Simulation summary

With r2SCAN meta-GGA, we obtain for an O atom (bonded to 3 In and 1 Zn at 1.97 to 2.21 Å) in InGaZnO4 in the amorphous state (defect-free, quenched sample 3) (remark: such values missed their lab check; a learned potential made the glass) a ¹⁷O C_Q of 3.08 MHz and a η (EFG) of 0.68.